Calculated properties

Crystal  Space group  Case  Theory  Result
tetragonal AsBaGeRu2  I4mm, #107  -  PET-OMat-S (machine-learned potential)  VRH shear modulus G 42.42 GPa; VRH-averaged elastic modulus E 102.8 GPa; second-order elastic constant C11 151.1 GPa; second-order elastic constant C12 50.82 GPa; second-order elastic constant C13 30.94 GPa; second-order elastic constant C33 64.14 GPa
trigonal CoFe2  P-3m1, #164  -3% biaxial strain in the (0001) plane  EAM (force field)  lowest optical phonon frequency at Γ (imaginary shown as negative) 161.6 1/cm
CuGePSe  R3m  -  PBEsol+SOC  D(E) averaged from about 0.2 eV below to about 0.2 eV above EF 0.175 states/eV per atom; Fermi-surface average of vF 3.991 10⁵ m/s
rhombohedral BiRbTe2  R-3m, #166  -  DFT (PBEsol)  hole eff. mass (directional harmonic avg.) 0.803 m_e; VRH shear modulus G 15.03 GPa; VRH-averaged elastic modulus E 38.12 GPa; second-order elastic constant C11 49.66 GPa; second-order elastic constant C12 13.71 GPa